Simulation summary

r2SCAN+rVV10 gives Ra2SrCl6 (Immm) a formation energy from the elements of -2.93 eV per atom.
r2SCAN gives VCrGa (P3m1) a formation energy from the elements of -0.11 eV per atom.